Crystal  Space group  Method  Result
cubic Laves phase LaOs2  -  r2SCAN meta-GGA  wavelength (dip in reflectance) 450 nm; reflectance (dip in reflectance) 57 %
Mn2(SO3)(OH)2  Pnma  r2SCAN+U shifted to the HSE06 gap  refractive index at 589 nm (along a) 1.77; refractive index at 589 nm (along b) 1.80; refractive index at 589 nm (along c) 1.76
Li2CuTaSe4  P-42m, no. 111  r2SCAN+rVV10  mean Bader basin volume (Li) 3.9 Å³; mean Bader basin volume (Cu) 15.1 Å³; mean Bader basin volume (Ta) 15.6 Å³; mean Bader basin volume (Se) 42.7 Å³
Ba2SrCu2HgO6  P4/mmm, no. 123  r2SCAN+U  electrons per atom (filled shells, Ba 5p) 5.9; band centre from the valence band top (filled shells, Ba 5p) -11.52 eV; electrons per atom (filled shells, Cu 3d) 9.3; band centre from the valence band top (filled shells, Cu 3d) -3.97 eV; electrons per atom (filled shells, Hg 5d) 9.6; band centre from the valence band top (filled shells, Hg 5d) -7.65 eV
Tl2PbInBr6  R3, no. 146  r2SCAN+rVV10 shifted to the HSE06 gap  refractive index at 589 nm (across c) 2.16; refractive index at 589 nm (along c) 2.19
NaFeAlH6  P312, no. 149  r2SCAN shifted to the HSE06 gap  refractive index at long wavelengths 1.89; electronic permittivity 3.58; refractive index at 589 nm 1.94; birefringence at long wavelengths 0.199; birefringence at 589 nm 0.228; Abbe number 25
TaNbGe  Pnma, no. 62  r2SCAN meta-GGA  colour CIELAB (L*) 78; colour CIELAB (a*) 0.00; colour CIELAB (b*) 4; colour CIELAB (C*) 4
Sc2AuIn  P4/mmm  r2SCAN meta-GGA  elastic constant (C11) 122 GPa; elastic constant (C12) 65.4 GPa; elastic constant (C13) 77.4 GPa; elastic constant (C33) 112 GPa; elastic constant (C44) 55.5 GPa; elastic constant (C66) 53.6 GPa